First-principles data

With hybrid DFT (HSE06), we obtain for the oxygen vacancy near the interface between amorphous Al₂O₃ and ZnO(112̄0) (at a depth of 0.8 Å in amorphous Al₂O₃ from interface 2, with 2 Al and 1 Zn nearest neighbors) (remark: one site in one model; a metastable level; not converged with the cell's size; this method missed its lab check; includes rebonding) an ε_vert(0→+1) − E_VBM(ZnO) of 0.62 eV, a lattice relaxation energy following the vertical 0 → +1 transition of 1.66 eV and a ΔQ = (Σ mi ΔR_i²)^½ between charge states +1 and 0 of 8.8 amu^½ Å.